crystal, system, method, remark, "energy of replacing N at the stoichiometric interface, relative to N₂ and O₂ at 0 K, uncorrected [eV per N replaced]"
short-circuited TiN(111)/Al₀.₆₇Sc₀.₃₃N(0001)/TiN(111) capacitor with a wurtzite film and Ti-terminated electrodes, "8 cation planes thick, ordered alloy with zigzag chains of the rarer cation, rock-salt TiN strained to fit the film, abrupt single-domain model, with 1 N removed and 1 O added for each outermost cation at its top interface, polarized toward the top interface", PBEsol on r2SCAN+rVV10 geometries, not checked against measurements; the electrode is strained by up to 5.6%; includes any change in the interface's reconstruction, -2.43